When the Σ25 (534)[11-2] symmetric tilt grain boundary in CsCl-type RhAl is calculated with DFT-r2SCAN (remark: not checked against measurements), the specific grain boundary energy is 1.637 J m-2 and the excess volume per unit area is 0.42 Å.

When C on O's site in HfZrO4 (Pc) (polar orthorhombic phase, Hf and Zr in alternate (001) planes, charge -1, spin 1/2, on the O site with 2 Hf and 2 Zr at a mean 2.19 Å, about C1 symmetry, nucleus: C with 2 Hf at 2.14 to 2.23 Å and 2 Zr at 2.19 to 2.21 Å, part of the defect and with the most spin) is calculated with DFT-HSE06 (remark: this charge is never the stable one), the A_iso(¹³C) is 28.8 MHz, the dipolar ¹³C hyperfine coupling constant T (A∥ = a_iso + 2T) is 58.2 MHz, the ∫(ρ↑ − ρ↓) dV over the atom's Voronoi cell is 0.669 electrons, the s-orbital spin population in the atom's PAW sphere is 0.016 electrons and the integrated p spin density inside the atomic PAW sphere is 0.338 electrons.

We ran ωB97M-V//ωB97X-D3(BJ) on the gas-phase dissociative electron attachment e⁻ + SiH2(SiMe3) → SiH2⁻ + SiMe3 (remark: not checked against measurements) and found that its thermodynamic energy threshold E_thr at 0 K is 1.48 eV.

We ran r²SCAN+rVV10 on the reaction O(surface) + 2 HCl(g) → 2 Cl(surface) + H2O(g) on initially bare monoclinic ZrO2(-111), after replacing 5.3 O per nm² by 2 Cl each (1.33 nm² cell) (remark: not checked against measurements; a rebuilt layer, which a real surface needn't reach) and found that its mean energy change of the reaction on going from zero to this coverage is -1.16 eV and its ΔEr averaged over the coverage interval starting at 3.0 nm⁻² and ending at this coverage is -0.23 eV.

When one Kr atom in carbon-doped oxide (SiCOH) with two CH3 for every three Si (amorphous Si27C18O45H54 model) (at one cell's lowest site, centred 2.77 Å from the nearest atom of the undisturbed glass, closest contact Kr to H 2.90 Å) is calculated with r²SCAN on r²SCAN+rVV10 geometries (remark: not checked against measurements; the glass is a bond-switching model), the insertion energy (from the gas phase, negative when bound) is -0.03 eV.

We ran ωB97M-V//r²SCAN+rVV10 on the reaction S-H* + SiMe3(NMe2) → S-SiMe3* + HNMe2 (first ligand exchange) on zinc-blende ZnS(110), with one H2S for each top Zn, a third of them split into SH and H (1.22 nm² cell) (remark: r2SCAN+rVV10 missed its lab check on barriers; a barrierless path may exist; a higher saddle may lie on the way; a lower path may exist; the reference surface relaxed to a lower form; the saddle covers only a later part of the step) and found that its reaction barrier referenced to the starting point of the path is 2.95 eV, its ETS − E(separated reactants) is 1.94 eV, its reverse barrier height with respect to the products in their adsorbed state is 1.12 eV and its overall kinetic barrier for reaction and desorption (largest cumulative climb between any state and a later one) is 2.95 eV.

We ran PBE0-D3(BJ)//ωB97X-D3(BJ) on the gas-phase dissociative ionization e⁻ + ZrPhCl3 → ZrCl3 + Ph⁺ + 2 e⁻ (remark: not checked against measurements) and found that its thermodynamic energy threshold E_thr at 0 K is 11.61 eV.

When the gas-phase ligand-exchange reaction IrF6 + SiH3N(CH3)2 → Ir(N(CH3)2)F5 + SiH3F is calculated with ωB97X-D3(BJ), the Ir–F bond distance (reacting bond, first reactant) is 1.83 Å, the Mayer bond index for the Ir-F bond that reacts in the first reactant is 0.96, the atomic charge of Ir in the first reactant from Hirshfeld population analysis is 0.87 e, the separation between the Si and N atoms of the second reactant's reacting bond is 1.72 Å, the MBO of the reacting Si–N bond in reactant 2 is 1.11 and the Hirshfeld charge at the Si center of the second reactant is 0.34 e.

We ran transition-state theory on HSE06-D3(BJ)//r²SCAN+rVV10 on the reaction OH* + CF3COOH → O2CCF3* + H2O on amorphous Al2O3 surface bearing 7.2 OH groups per nm² (1.11 nm² cell, gas at 10 Pa) (remark: r2SCAN+rVV10 missed its lab check on sticking probabilities; no saddle was found; one patch of a glass that a learned potential made; the slab has a lower form; with estimated vibrations) and found that its log₁₀ of the net reaction rate per surface site (s⁻¹) at 150 °C, side reactions ignored is 2.7, its log₁₀ of the net reaction rate per surface site (s⁻¹) at 250 °C, side reactions ignored is 2.6, its log₁₀ of the net reaction rate per surface site (s⁻¹) at 350 °C, side reactions ignored is 2.4 and its log₁₀ of the net reaction rate per surface site (s⁻¹) at 450 °C, side reactions ignored is 2.3.

When iPrOH adsorbed on Ge(100)-(2×1), with one Cl on each dimer atom (coverage 0.78 per nm², intact) is calculated with rev-vdW-DF2//r²SCAN+rVV10 (remark: not checked against measurements), the binding energy to the surface (negative if bound) is -0.36 eV.

When the gas-phase ligand-exchange reaction SiH(CH3)3 + Si2H6 → SiH2(CH3)2 + CH3SiH2SiH3 is calculated with transition-state theory with Eckart tunneling on PBE0-D3(BJ)//ωB97X-D3(BJ) (remark: not checked against measurements), the log₁₀ of the second-order rate constant (cm³ molecule⁻¹ s⁻¹) in the infinite-pressure limit at 100 °C is -53.3, the log₁₀ of the second-order rate constant (cm³ molecule⁻¹ s⁻¹) in the infinite-pressure limit at 200 °C is -45.2, the log₁₀ of the second-order rate constant (cm³ molecule⁻¹ s⁻¹) in the infinite-pressure limit at 300 °C is -39.9 and the log₁₀ of the second-order rate constant (cm³ molecule⁻¹ s⁻¹) in the infinite-pressure limit at 400 °C is -36.1.

We ran r²SCAN+rVV10 on the etch step (*O)Si(CH3)3 + HCl(g) + H2O(g) → (*O)SiCl(CH3)2 + CH4(g) + H2O(g) (HCl replacing CH3, with H2O as the proton's relay) on methyl-capped low-cristobalite SiO2(101) with 2.4 trimethylsiloxyl groups and 2.4 OH per nm² (1.63 nm² cell) (remark: not checked against measurements) and found that its coadsorption energy of the two molecules before reaction (negative = bound) is -1.26 eV, its overall reaction energy, separated reactants to separated products is -1.28 eV, its reaction energy to the adsorbed products, referenced to the separated reactants, excluding desorption is -1.82 eV and its desorption energy of the two gaseous products together is 0.54 eV.

We ran TASK on elemental gallium (Ga) (Cmcm) (remark: not checked against measurements; the lattice has imaginary phonons at 295 K in one or more functionals) and found that its ρλ along the a axis at constant λ is 8.76 ×10⁻¹⁶ Ω m², its ρ₀λ product along b (constant mean free path approximation) is 8.51 ×10⁻¹⁶ Ω m², its ρλ along the c axis at constant λ is 5.67 ×10⁻¹⁶ Ω m² and its direction-averaged ρ₀λ product (constant mean free path approximation) is 7.35 ×10⁻¹⁶ Ω m².

We ran ωB97M-V/SMD//B3LYP-D4 with no outer waters on the aqueous conversion of [Bi(C3H4N2)(OH)(H2O)5]²⁺ (distorted pentagonal bipyramidal, singlet, ligand bound by 1 ring N, protonated at ring N) to [Bi(C3H4N2)(OH)(H2O)4]²⁺ (pentagonal pyramidal, singlet, ligand bound by 1 ring N, protonated at ring N) (balanced by liquid water; ligand, in any protonation state: imidazole) (remark: not checked against measurements) and found that its standard-state Gibbs free energy change (25 °C) is -9.5 kJ mol⁻¹.

We ran PBE0-D3(BJ)//ωB97X-D3(BJ) on the gas-phase dissociative ionization e⁻ + SiH3(CH2Ph) → SiH2(CH2Ph)⁺ (rearranged) + H + 2 e⁻ (remark: not checked against measurements) and found that its thermodynamic energy threshold E_thr at 0 K is 10.08 eV.

We ran DFT-r2SCAN on an In atom (neighbours O at 2.04, 2.06, 2.07 and 2.12 Å; nearest metal Zn at 3.31 Å; 2.55 Å from the defect) at an O vacancy (charge +2; the missing O was bonded to 3 In and 1 Ga; nearest metals Ga at 2.1 Å, In at 2.4 Å, In at 2.4 Å, In at 2.6 Å and In at 3.1 Å) in low-density amorphous structure of InGaZnO4 at 5.53 grams per cubic centimetre (remark: not checked against measurements; a learned potential made the glass; without the cell's charged background, about 0.2 eV higher per unit of positive charge; with the core hole its sign may differ) and found that its In 1s binding energy shift without final-state effects, relative to the In average in the defect-free film is 0.76 eV and its initial-state contribution to the In 1s binding energy shift, referenced to the same atom with no defect present is 0.62 eV.